Within DFT (PBEsol), niobium rhodium thallium antimonide (Nb₂Rh₂TlSb) (I-42d) is found to have an electron effective mass of 0.26 m_0. Within r2SCAN meta-GGA, Au₂CdSiSe₄ (Pmn2₁) is found to have a median energy of optical excitations of 4.693 eV.